Ag1 Al1 S1 Se1 in I2_12_12_1; DFT (PBEsol); average volume per atom 22.3 Å^3/atom
VW in Fd-3m; optPBE-vdW (remark: without LO-TO splitting); highest-frequency Γ mode without LO–TO splitting 279 1/cm
Ga1 In1 S1 Te1 in Pmn2_1; hybrid DFT (HSE06); calculated band-gap energy 1.77 eV
Au1 Pt2 in Fd-3m; DFT (r2SCAN) (remark: doubtful); average DOS within approximately ±0.2 eV of the Fermi level 0.445 states/eV per atom
Mg3 S2 Se4 Sn3 in P-3m1; DFT (PBEsol); average volume per atom 22.3 Å^3/atom
Hg8SeTe7 in P3m1; DFT (r2SCAN); ΔHf -0.19 eV per atom
Ge1 Si2 V1 Zr2 in Cmmm; DFT (r2SCAN); average volume per atom 16.6 Å^3/atom
Al1 Ga2 In1 P4 in I-4; DFT (r2SCAN); Voigt–Reuss–Hill shear modulus 49.65 GPa; Young's modulus (Voigt–Reuss–Hill average) 124.4 GPa; elastic stiffness c11 130.4 GPa; elastic stiffness c12 60.70 GPa; elastic stiffness c13 61.05 GPa
Ag1 In3 La2 in Cm; SevenNet-l3i5 (machine-learned potential) (remark: without LO-TO splitting); highest-frequency Γ mode without LO–TO splitting 121 1/cm
Ca1 Lu2 Ru1 in P4/mmm, in the unit cell of CaY2Ru; DFT (r2SCAN); average distance from each atom to its closest neighbor 3.044 Å; mean distance d_avg of the 9 nearest atoms from the Lu site 3.178 Å
Ca1 P1 Pt1 in I4_1md; MACE-MPA-0 (machine-learned potential); min. optical phonon freq. at Γ (imag. as negative) 68.14 1/cm
Cl6 K3 Sc1 in R-3, uniaxial strain ε = +2.4% along [0001]; DFT (r2SCAN); average volume per atom 30.8 Å^3/atom
Al1 Ti1 in Fd-3m; hybrid DFT (HSE06); magnetization M 0.94 Bohr magnetons per atom
calcite CaCO3 in R-3c, +2.25% biaxial strain in the (10-10) plane; MN12-SX; calculated band-gap energy 6.88 eV
stannite Ag2ZnSnS4, under biaxial strain of +0.5% in the (001) plane; CAM-B3LYP; average volume per atom 23.7 Å^3/atom
Pd1 V1 in Pmma, uniaxial strain ε = +0.75% along [100]; DFT-LDA; average DOS within approximately ±0.2 eV of the Fermi level 1.237 states/eV per atom; mean Fermi velocity ⟨vF⟩ 2.734 10⁵ m/s